Calculated properties

Compound	System	Theory	Quadrupole coupling constant CQ(²⁷Al) [MHz]	Asymmetry parameter of the electric-field-gradient (EFG) tensor	Voronoi spin population of the atom [electrons]	p-projected spin magnetization within the atom's PAW sphere [electrons]	d contribution to the site's PAW-sphere spin magnetisation [electrons]
AlN	Sr-on-Al substitution (Sr_Al), charge 0, spin 1/2, about Cs symmetry, nucleus: Al with 4 N at 1.87 to 1.90 Å, 4.48 Å from the atom with the most spin, mean of 2 alike	HSE06 hybrid DFT	-2.83	0.63	0.005	0.003	0.002